Computed values

formula & system & method & remark & result \\
\hline
a-HfO$_2$ (6.7 OH/nm²) & surface O atom (bonded to Hf, and to Nb of the adsorbate; accepting an H bond from O; level with the adsorbate-free surface's top heavy atom) beside intact adsorbed NbCl5, adsorbate coverage of 0.84 per nm² & r2SCAN on r2SCAN+rVV10 geometries & one small patch, and a learned potential made the glass; a bond of the surface opens & Bader atomic charge q(O) in the electronic ground state -1.15 e; Q$_{Bader}$ of O (final state, incl. core-hole charge) -0.75 e \\
transition state for the gas-phase ligand-exchange reaction WO(CH$_3$)F$_3$ + Al(CH$_3$)$_3$ → WO(CH$_3$)$_2$F$_2$ + Al(CH$_3$)$_2$F & on the singlet potential energy surface & ωB97X-V & - & Al-F distance (forming bond) 1.73 angstrom; Mayer bond order (MBO) of the Al–F bond being formed 0.78 \\
SiH$_3$N(CH$_3$)$_2$/PtSi(011) (b < a < c setting, Si-terminated) with 17.7 Pt/nm² preadsorbed & in-plane cell area 1.58 nm² & rev-vdW-DF2 & an adsorbed state may be short-lived; it may split as it lands & shortest N-Pt distance (adsorbate N, surface Pt) 2.20 angstrom; d_C–N of the adsorbed species 1.49 angstrom; d_N–Si of the adsorbed species 1.81 angstrom; d$_{max}$(Si-H) within the adsorbate 1.51 angstrom \\
Al(CH3)Cp adsorbed on Al/Ru-terminated RuAl(110) & - & r2SCAN+rVV10//rev-vdW-DF2 & the same calculation in rev-vdW-DF2 missed its lab check; an adsorbate's ring lies on the surface, and has nearly left its metal; some starts fell apart, so it may be short-lived; the slab's lower magnetic state isn't used & formation energy referenced to solid Al and gas-phase CH$_4$ and H$_2$ 4.27 eV \\
HF-mediated cleavage, with HCl, of the Si–O bond in the SiO_xN_y cluster Si(NH$_2$)$_3$–OSiH$_3$ in aqueous solution & 3 additional explicit water molecules, 1 M preassociated etchant, associative pathway & LC-ωPBE-D3(BJ)/SMD//B3LYP-D4 & this method missed its lab check; the change with temperature is unreliable; probably overstates the barrier, as another protonated group would leave first & lg(k/s⁻¹) per bond from Eyring theory at 80 °C and c(preassociated etchant) = 1 mol/L -2.5 \\
non-crystalline In–Ga–Zn oxide with [In]:[Ga]:[Zn] = 3:1:1 & O atom (bonded to 2 In and 1 Ga; 2.71 Å from the defect) at an O vacancy holding one H (charge -1; as H on metal; the missing O was bonded to 3 In and 1 Zn; nearest metals In at 2.0 Å, Zn at 2.2 Å, In at 2.3 Å, In at 2.3 Å and Ga at 3.0 Å) & DFT-r2SCAN & such values missed their lab check; a learned potential made the glass; it may ionize in a larger cell; metals trap two of the electrons, and in HSE06 such forms are almost never as stable as charge +1; includes a lasting rearrangement of the glass & ¹⁷O C_Q 4.65 MHz; asymmetry η$_Q$ of the quadrupole coupling tensor 0.18 \\
Ru(0001)-(2×2) with 0.25 ML of O in hcp sites & W atom (bonded to 5 Cl, and to O of the surface) of intact adsorbed WCl5, adsorbate coverage of 0.99 per nm² & r2SCAN ΔSCF on r2SCAN+rVV10 geometries & not checked against measurements; about the mean of a spin-split line; less sure for a transition metal in a compound & W 4f7/2 BE shift from W with 6 bonded F neighbors in WF$_6$ vapor (WF of the adsorbate-free surface added) -8.43 eV; tungsten 4f7/2 chemical shift (initial-state part, relative to tungsten bonded to 6 F in WF$_6$ vapour, after adding the work function of the surface without adsorbates) -3.73 eV; final-state (FS) term of the W 4f7/2 CLS (ref. W bound to 6 F in WF$_6$ gas, adsorbate-free surface WF added) -4.70 eV \\
aqueous-phase Si–N bond scission via acidic hydrolysis with H$_3$O⁺ at the SiF$_2$-NH site of a SiF$_2$NH(SiH$_2$NH)$_3$ ring cluster representing silicon nitride & 3 added explicit waters, c(etchant) = 1 mol/L, along the associative path & ωB97M-V/SMD//B3LYP-D4 & this method missed its lab check; ωB97M-V's Si-N barriers are far below those from measured etch rates & gas-phase electronic energy component of the Gibbs free energy of activation at 25 °C -56.6 kJ/mol; implicit-solvent correction to the activation free energy at 25 °C 46.9 kJ/mol; ZPE correction to the activation free energy at 25 °C 9.0 kJ/mol; ΔH$_{therm}$ contribution to ΔG‡(25 °C) 0.5 kJ/mol; −TΔS‡ at 25 °C 53.2 kJ/mol \\
*SiClCH₂CHCH₂ decomposition to *CH₂CHCH₂ + *SiCl over the Ni/Si-terminated (010) facet of NiSi (lattice constants b < a < c) & - & harmonic transition-state theory on r2SCAN+rVV10//rev-vdW-DF2 & the same calculation in rev-vdW-DF2 missed its lab check on barriers & log10 of the forward rate coefficient in s⁻¹ at 200 °C 2.1; log10 of the forward rate coefficient in s⁻¹ at 300 °C 4.0; log10 of the forward rate coefficient in s⁻¹ at 400 °C 5.4; lg(k$_{rev}$/s⁻¹) at 300 °C, site-normalised, unit coverages 2.7 \\
clean alpha-Al$_2$O$_3$ (1$\bar{1}$02) & etch step (*Cl)2(*O)2AlCl → the surface without it + AlCl3(g) (AlCl3 leaving; once the site has reacted with 3 HCl), simulation cell of 1.22 nm² & HSE06-D3(BJ)//r2SCAN+rVV10 & not checked against measurements; a lower path may exist; other bonds change too; the products lie above the transition state; the saddle covers only part of the step & effective activation energy E$_a$,eff (largest rise from any state to any subsequent state, desorption included) 3.13 eV \\
SiO$_2$/Si(001) interface & Si dangling bond (backed by three Si, a model of the Pb1 centre) near the interface, 0.6 Å into the Si from interface 2, total charge 0, reaction: Si-H + H2S → Si-SH + H2 & r2SCAN + transition-state theory with a kT/h prefactor & one path at one site in one model; the reactants have a lower arrangement; not checked against measurements & log10(k$_f$/s⁻¹) with zero-point energy correction at 125 °C -3.4; log10(k$_f$/s⁻¹) with zero-point energy correction at 400 °C 3.5 \\
hydroxylated α-cristobalite SiO$_2$(101) (single silanols, 4.9 OH/nm²) & band of the free O-H stretch of weakly hydrogen-bonded OH2 bonded to Y (one mode per cell) at the reacting site after the step Y-O-H* + HfCl4 → Y-O-HfCl3* + HCl (earlier: YCp3 binds at O-H and loses Cp as CpH, then H2O replaces the grafted group's Cp with OH, releasing CpH (twice)), in-plane cell area of 1.6 nm² & DFT-PBEsol & not checked against measurements; another conformer than in r2SCAN+rVV10; one OH had gained or lost an atom beforehand, which the equation doesn't show; the product may have lower forms & infrared band strength per cell for out-of-plane polarisation 62 km/mol \\